Simulation summary

formula; system; method; remark; O K-edge XANES onset energy at σ = 0.25 Mb [eV]; spectral centroid Ec of the oxygen K-edge absorption in the range 528 to 548 eV [eV]; position of the 1st of 2 absorption peaks at the O K edge [eV]; hν at the 2nd of 2 O K-edge absorption maxima [eV]
a-InGaZnO4 (cooling rate 3 K/ps); O atom (neighbours Ga at 1.95 Å (which has 5 O), Zn at 2.00 Å (5 O), In at 2.15 Å (5 O), In at 2.37 Å (6 O)), non-defective cell, melt-quench realization 1, spectrum broadened by 1 eV, photon energies calibrated using the experimental ZnO peak; r²SCAN with half a core hole; "such values missed their lab check; a learned potential made the glass"; 531.78; 538.85; 534.6; 539.2